DFT results

DFT-r2SCAN run on half-Heusler TiRhSb finished: RMS displacement per Cartesian direction of Ti atoms at 0 K = 4.1 pm, RMS displacement per Cartesian direction of Ti atoms at 300 K = 6.7 pm, RMS displacement per Cartesian direction of Rh atoms at 0 K = 3.3 pm, RMS displacement per Cartesian direction of Rh atoms at 300 K = 6.6 pm, RMS displacement per Cartesian direction of Sb atoms at 0 K = 3.2 pm, RMS displacement per Cartesian direction of Sb atoms at 300 K = 6.5 pm
DFT-r2SCAN run on sulvanite Cu3NbTe4 in P-43m finished: RMS displacement per Cartesian direction of Cu atoms at 0 K = 4.9 pm, RMS displacement per Cartesian direction of Cu atoms at 300 K = 11.5 pm, RMS displacement per Cartesian direction of Nb atoms at 0 K = 3.5 pm, RMS displacement per Cartesian direction of Nb atoms at 300 K = 8.3 pm, RMS displacement per Cartesian direction of Te atoms at 0 K = 3.9 pm, RMS displacement per Cartesian direction of Te atoms at 300 K = 10.1 pm
DFT-r2SCAN run on orthorhombic BaZn2As2 finished: RMS displacement per Cartesian direction of Zn atoms at 0 K = 4.8 pm, RMS displacement per Cartesian direction of Zn atoms at 300 K = 10.6 pm, RMS displacement per Cartesian direction of As atoms at 0 K = 4.2 pm, RMS displacement per Cartesian direction of As atoms at 300 K = 9.1 pm, RMS displacement per Cartesian direction of Ba atoms at 0 K = 4.1 pm, RMS displacement per Cartesian direction of Ba atoms at 300 K = 10.6 pm
DFT-r2SCAN run on CdSnP2 chalcopyrite finished: RMS displacement per Cartesian direction of P atoms at 0 K = 5.0 pm, RMS displacement per Cartesian direction of P atoms at 300 K = 9.7 pm, RMS displacement per Cartesian direction of Cd atoms at 0 K = 4.5 pm, RMS displacement per Cartesian direction of Cd atoms at 300 K = 11.8 pm, RMS displacement per Cartesian direction of Sn atoms at 0 K = 3.8 pm, RMS displacement per Cartesian direction of Sn atoms at 300 K = 9.4 pm
DFT-r2SCAN run on MgGeP2 in I-42d finished: RMS displacement per Cartesian direction of Mg atoms at 0 K = 6.0 pm, RMS displacement per Cartesian direction of Mg atoms at 300 K = 10.7 pm, RMS displacement per Cartesian direction of P atoms at 0 K = 5.0 pm, RMS displacement per Cartesian direction of P atoms at 300 K = 9.1 pm, RMS displacement per Cartesian direction of Ge atoms at 0 K = 4.1 pm, RMS displacement per Cartesian direction of Ge atoms at 300 K = 8.6 pm
DFT-r2SCAN run on Ba3SbP in P2_1/c finished: RMS displacement per Cartesian direction of P atoms at 0 K = 6.0 pm, RMS displacement per Cartesian direction of P atoms at 300 K = 12.5 pm, RMS displacement per Cartesian direction of Sb atoms at 0 K = 4.3 pm, RMS displacement per Cartesian direction of Sb atoms at 300 K = 12.0 pm, RMS displacement per Cartesian direction of Ba atoms at 0 K = 4.4 pm, RMS displacement per Cartesian direction of Ba atoms at 300 K = 12.7 pm
DFT-r2SCAN run on ordered In0.75Al0.25Sb in P-43m finished: RMS displacement per Cartesian direction of Al atoms at 0 K = 5.6 pm, RMS displacement per Cartesian direction of Al atoms at 300 K = 11.4 pm, RMS displacement per Cartesian direction of In atoms at 0 K = 4.3 pm, RMS displacement per Cartesian direction of In atoms at 300 K = 12.0 pm, RMS displacement per Cartesian direction of Sb atoms at 0 K = 4.0 pm, RMS displacement per Cartesian direction of Sb atoms at 300 K = 11.0 pm
DFT-r2SCAN run on Sc2TeSe2 in Immm finished: RMS displacement per Cartesian direction of Sc atoms at 0 K = 4.8 pm, RMS displacement per Cartesian direction of Sc atoms at 300 K = 9.5 pm, RMS displacement per Cartesian direction of Se atoms at 0 K = 4.2 pm, RMS displacement per Cartesian direction of Se atoms at 300 K = 9.2 pm, RMS displacement per Cartesian direction of Te atoms at 0 K = 4.5 pm, RMS displacement per Cartesian direction of Te atoms at 300 K = 13.6 pm
DFT-r2SCAN run on ordered MoSe1.5S0.5 in P3m1 finished: RMS displacement per Cartesian direction of S atoms at 0 K = 4.5 pm, RMS displacement per Cartesian direction of S atoms at 300 K = 7.6 pm, RMS displacement per Cartesian direction of Se atoms at 0 K = 3.7 pm, RMS displacement per Cartesian direction of Se atoms at 300 K = 7.5 pm, RMS displacement per Cartesian direction of Mo atoms at 0 K = 3.2 pm, RMS displacement per Cartesian direction of Mo atoms at 300 K = 6.6 pm
DFT-r2SCAN run on polar orthorhombic ZrO2 finished: RMS displacement per Cartesian direction of O atoms at 0 K = 5.3 pm, RMS displacement per Cartesian direction of O atoms at 300 K = 7.2 pm, RMS displacement per Cartesian direction of Zr atoms at 0 K = 3.2 pm, RMS displacement per Cartesian direction of Zr atoms at 300 K = 5.7 pm
DFT-r2SCAN run on CaTaO2N in Pmc2_1 finished: RMS displacement per Cartesian direction of N atoms at 0 K = 5.5 pm, RMS displacement per Cartesian direction of N atoms at 300 K = 7.6 pm, RMS displacement per Cartesian direction of O atoms at 0 K = 5.7 pm, RMS displacement per Cartesian direction of O atoms at 300 K = 8.1 pm, RMS displacement per Cartesian direction of Ca atoms at 0 K = 4.9 pm, RMS displacement per Cartesian direction of Ca atoms at 300 K = 8.6 pm
DFT-r2SCAN run on ordered W0.75Mo0.25Se2 in P-6m2 finished: RMS displacement per Cartesian direction of Se atoms at 0 K = 3.6 pm, RMS displacement per Cartesian direction of Se atoms at 300 K = 7.4 pm, RMS displacement per Cartesian direction of Mo atoms at 0 K = 3.2 pm, RMS displacement per Cartesian direction of Mo atoms at 300 K = 6.7 pm, RMS displacement per Cartesian direction of W atoms at 0 K = 2.7 pm, RMS displacement per Cartesian direction of W atoms at 300 K = 6.6 pm